Mn13Fe2 (P-1), (11-2) surface
functional: r2SCAN
surface energy σ: 1.82 J m-2